DFT results

HfF₄ on dried a-SiO₂, free OH density 1.4 × 10¹⁴ cm⁻², with strained, exposed Si, coverage 0.69 per nm², reacted: split into HfF2 (on O) and 2 × F (on Si), 2 Hf-F bonds opened / HSE06-D3//r2SCAN+rVV10 (remark: the same calculation in r2SCAN+rVV10 missed its lab check; one small patch, and a learned potential made the glass; the surface is metastable, as it has a lower form; other products may be lower) / reactive adsorption energy E_ads vs. gas-phase adsorbate (more negative = stronger binding): -4.67 eV